Computed values

[r2SCAN+SOC] orthorhombic intermetallic CaPdIn₄ in Cmcm, r2SCAN structure, axes a < c < b: G/A (ballistic) across (111) = 0.491 ×10¹⁵ S/m²
[r2SCAN] tetragonal lanthanum rhodium arsenide LaRhAs in I4₁md, r2SCAN structure: G/A (ballistic) across (001) = 0.252 ×10¹⁵ S/m², G/A (ballistic) across (100) = 0.334 ×10¹⁵ S/m², G/A (ballistic) across (110) = 0.395 ×10¹⁵ S/m², G/A (ballistic) across (101) = 0.339 ×10¹⁵ S/m², G/A (ballistic) across (111) = 0.393 ×10¹⁵ S/m²
[r2SCAN] cubic intermetallic MgCu₄In in F4̄3m, r2SCAN structure: G/A (ballistic) across (001) = 0.846 ×10¹⁵ S/m², G/A (ballistic) across (110) = 0.890 ×10¹⁵ S/m², G/A (ballistic) across (111) = 0.853 ×10¹⁵ S/m²
[r2SCAN+SOC] orthorhombic hafnium arsenide HfAs₂ in Pnma, r2SCAN structure, axes b < a < c: G/A (ballistic) across (001) = 0.0470 ×10¹⁵ S/m², G/A (ballistic) across (100) = 0.0920 ×10¹⁵ S/m², G/A (ballistic) across (010) = 0.0674 ×10¹⁵ S/m², G/A (ballistic) across (110) = 0.0764 ×10¹⁵ S/m², G/A (ballistic) across (101) = 0.0809 ×10¹⁵ S/m², G/A (ballistic) across (011) = 0.0660 ×10¹⁵ S/m²
[r2SCAN+SOC] orthorhombic yttrium tungsten boride Y₃WB₇ in Cmcm, r2SCAN structure, axes a < c < b: G/A (ballistic) across (001) = 0.0900 ×10¹⁵ S/m², G/A (ballistic) across (100) = 0.123 ×10¹⁵ S/m², G/A (ballistic) across (010) = 0.0933 ×10¹⁵ S/m², G/A (ballistic) across (110) = 0.123 ×10¹⁵ S/m², G/A (ballistic) across (101) = 0.122 ×10¹⁵ S/m², G/A (ballistic) across (011) = 0.0930 ×10¹⁵ S/m²
[r2SCAN+SOC] Y2Ir3Si5 in Ibam, r2SCAN structure, axes c < a < b: G/A (ballistic) across (001) = 0.212 ×10¹⁵ S/m², G/A (ballistic) across (100) = 0.197 ×10¹⁵ S/m², G/A (ballistic) across (010) = 0.190 ×10¹⁵ S/m², G/A (ballistic) across (110) = 0.203 ×10¹⁵ S/m², G/A (ballistic) across (101) = 0.209 ×10¹⁵ S/m², G/A (ballistic) across (011) = 0.213 ×10¹⁵ S/m²
[LAK] tetragonal tantalum nitride Ta₄N₅ in I4/m, r2SCAN structure: G/A (ballistic) across (001) = 0.744 ×10¹⁵ S/m², G/A (ballistic) across (100) = 0.237 ×10¹⁵ S/m², G/A (ballistic) across (110) = 0.246 ×10¹⁵ S/m², G/A (ballistic) across (101) = 0.675 ×10¹⁵ S/m², G/A (ballistic) across (111) = 0.624 ×10¹⁵ S/m²
[r2SCAN] La2BiO2 in I4/mmm, r2SCAN structure: G/A (ballistic) across (001) = 0.00870 ×10¹⁵ S/m², G/A (ballistic) across (100) = 0.283 ×10¹⁵ S/m², G/A (ballistic) across (110) = 0.367 ×10¹⁵ S/m², G/A (ballistic) across (101) = 0.272 ×10¹⁵ S/m², G/A (ballistic) across (111) = 0.360 ×10¹⁵ S/m²
[LAK] orthorhombic iridium copper boride IrCuB in Fdd2, r2SCAN structure, axes c < a < b: G/A (ballistic) across (111) = 0.191 ×10¹⁵ S/m²
[HSE06] Rh₂Lu Laves phase, r2SCAN structure: G/A (ballistic) across (001) = 0.498 ×10¹⁵ S/m², G/A (ballistic) across (110) = 0.501 ×10¹⁵ S/m², G/A (ballistic) across (111) = 0.484 ×10¹⁵ S/m²
[r2SCAN+SOC] orthorhombic intermetallic Pd₂In in Pnma, r2SCAN structure, axes b < a < c: G/A (ballistic) across (111) = 0.585 ×10¹⁵ S/m²
[r2SCAN] orthorhombic intermetallic Rb₂Au₃Tl in Pmma, r2SCAN structure, axes a < b < c: G/A (ballistic) across (111) = 0.0821 ×10¹⁵ S/m²
[r2SCAN+SOC] rammelsbergite (NiAs₂) in Pnnm, r2SCAN structure, axes c < a < b: G/A (ballistic) across (111) = 0.467 ×10¹⁵ S/m²
[r2SCAN] C40 Sn₂Hf, r2SCAN structure: G/A (ballistic) across (0001) = 0.410 ×10¹⁵ S/m², G/A (ballistic) across (101̄0) = 0.482 ×10¹⁵ S/m², G/A (ballistic) across (112̄0) = 0.484 ×10¹⁵ S/m², G/A (ballistic) across (101̄1) = 0.464 ×10¹⁵ S/m²
[PBEsol] Mo3Ni2N in P4132, r2SCAN structure: G/A (ballistic) across (001) = 0.203 ×10¹⁵ S/m², G/A (ballistic) across (110) = 0.188 ×10¹⁵ S/m², G/A (ballistic) across (111) = 0.196 ×10¹⁵ S/m²
[TASK] Heusler InCu₂Sc in Fm3̄m (remark: not checked against measurements): G/A (ballistic) across (001) = 0.532 ×10¹⁵ S/m², G/A (ballistic) across (110) = 0.542 ×10¹⁵ S/m², G/A (ballistic) across (111) = 0.578 ×10¹⁵ S/m², average Sharvin conductance per unit area over all plane orientations = 0.552 ×10¹⁵ S/m²
[PBEsol] orthorhombic yttrium vanadium boride YVB₄ in Pbam, r2SCAN structure, axes c < a < b: G/A (ballistic) across (111) = 0.195 ×10¹⁵ S/m²
[HSE06] orthorhombic intermetallic TaRh₂ in Pnma, r2SCAN structure, axes b < a < c: G/A (ballistic) across (001) = 0.331 ×10¹⁵ S/m², G/A (ballistic) across (100) = 0.238 ×10¹⁵ S/m², G/A (ballistic) across (010) = 0.271 ×10¹⁵ S/m², G/A (ballistic) across (110) = 0.257 ×10¹⁵ S/m², G/A (ballistic) across (101) = 0.262 ×10¹⁵ S/m², G/A (ballistic) across (011) = 0.280 ×10¹⁵ S/m²
[r2SCAN] K3Au5Tl in Imma, r2SCAN structure, axes a < c < b: G/A (ballistic) across (001) = 0.180 ×10¹⁵ S/m², G/A (ballistic) across (100) = 0.227 ×10¹⁵ S/m², G/A (ballistic) across (010) = 0.163 ×10¹⁵ S/m², G/A (ballistic) across (110) = 0.226 ×10¹⁵ S/m², G/A (ballistic) across (101) = 0.212 ×10¹⁵ S/m², G/A (ballistic) across (011) = 0.175 ×10¹⁵ S/m²
[LAK] orthorhombic lithium calcium silicide LiCaSi₂ in Pnma, r2SCAN structure, axes b < a < c: G/A (ballistic) across (111) = 0.344 ×10¹⁵ S/m²
[r2SCAN+SOC] LaPtSn in P-62m, r2SCAN structure: G/A (ballistic) across (0001) = 0.222 ×10¹⁵ S/m², G/A (ballistic) across (101̄0) = 0.104 ×10¹⁵ S/m², G/A (ballistic) across (112̄0) = 0.106 ×10¹⁵ S/m², G/A (ballistic) across (101̄1) = 0.203 ×10¹⁵ S/m²
[r2SCAN+SOC] orthorhombic hafnium platinum silicide HfPtSi in Pnma, r2SCAN structure, axes b < a < c (remark: its Fermi surface is small, so slight doping could change this greatly): G/A (ballistic) across (001) = 0.0314 ×10¹⁵ S/m², G/A (ballistic) across (100) = 0.0350 ×10¹⁵ S/m², G/A (ballistic) across (010) = 0.0486 ×10¹⁵ S/m², G/A (ballistic) across (110) = 0.0469 ×10¹⁵ S/m², G/A (ballistic) across (101) = 0.0332 ×10¹⁵ S/m², G/A (ballistic) across (011) = 0.0459 ×10¹⁵ S/m²
[HSE06] La5Pb3As in P63/mcm, r2SCAN structure (remark: its Fermi surface is small, so slight doping could change this greatly; this method found a gap on its coarse mesh, which may be false): G/A (ballistic) across (0001) = 0.0226 ×10¹⁵ S/m², G/A (ballistic) across (101̄0) = 0.0175 ×10¹⁵ S/m², G/A (ballistic) across (112̄0) = 0.0177 ×10¹⁵ S/m², G/A (ballistic) across (101̄1) = 0.0207 ×10¹⁵ S/m²
[r2SCAN] B33 NiTi, r2SCAN structure, axes a < c < b: G/A (ballistic) across (001) = 0.363 ×10¹⁵ S/m², G/A (ballistic) across (100) = 0.392 ×10¹⁵ S/m², G/A (ballistic) across (010) = 0.308 ×10¹⁵ S/m², G/A (ballistic) across (110) = 0.386 ×10¹⁵ S/m², G/A (ballistic) across (101) = 0.412 ×10¹⁵ S/m², G/A (ballistic) across (011) = 0.353 ×10¹⁵ S/m²
[PBEsol] SrAg2Si2 in I4/mmm, r2SCAN structure: G/A (ballistic) across (001) = 0.544 ×10¹⁵ S/m², G/A (ballistic) across (100) = 0.452 ×10¹⁵ S/m², G/A (ballistic) across (110) = 0.451 ×10¹⁵ S/m², G/A (ballistic) across (101) = 0.468 ×10¹⁵ S/m², G/A (ballistic) across (111) = 0.456 ×10¹⁵ S/m²
[r2SCAN] tetragonal intermetallic Pt₃Ga in I4/mcm, r2SCAN structure (remark: the lattice has imaginary phonons at 295 K in one or more functionals): G/A (ballistic) across (001) = 0.503 ×10¹⁵ S/m², G/A (ballistic) across (100) = 0.576 ×10¹⁵ S/m², G/A (ballistic) across (110) = 0.595 ×10¹⁵ S/m², G/A (ballistic) across (101) = 0.576 ×10¹⁵ S/m², G/A (ballistic) across (111) = 0.584 ×10¹⁵ S/m²
[r2SCAN] orthorhombic intermetallic ScPdGa in Pnma, r2SCAN structure, axes b < a < c: G/A (ballistic) across (111) = 0.593 ×10¹⁵ S/m²
[PBEsol] orthorhombic intermetallic SrMgPt in Pnma, r2SCAN structure, axes b < a < c: G/A (ballistic) across (111) = 0.350 ×10¹⁵ S/m²
[r2SCAN] B2 PdCu in Pm-3m (remark: not checked against measurements): G/A (ballistic) across (001) = 0.825 ×10¹⁵ S/m², G/A (ballistic) across (110) = 0.722 ×10¹⁵ S/m², G/A (ballistic) across (111) = 0.758 ×10¹⁵ S/m², average Sharvin conductance per unit area over all plane orientations = 0.764 ×10¹⁵ S/m²
[LAK] Heusler Ni2NbGa in Fm-3m, r2SCAN structure (remark: the lattice has imaginary phonons at 295 K in one or more functionals): G/A (ballistic) across (001) = 0.574 ×10¹⁵ S/m², G/A (ballistic) across (110) = 0.594 ×10¹⁵ S/m², G/A (ballistic) across (111) = 0.618 ×10¹⁵ S/m²
[HSE06] YSn2 in Cmcm, r2SCAN structure, axes c < a < b: G/A (ballistic) across (111) = 0.482 ×10¹⁵ S/m²
[r2SCAN+SOC] rock-salt YS (remark: not checked against measurements): G/A (ballistic) across (001) = 0.701 ×10¹⁵ S/m², G/A (ballistic) across (110) = 0.759 ×10¹⁵ S/m², G/A (ballistic) across (111) = 0.780 ×10¹⁵ S/m², average Sharvin conductance per unit area over all plane orientations = 0.749 ×10¹⁵ S/m²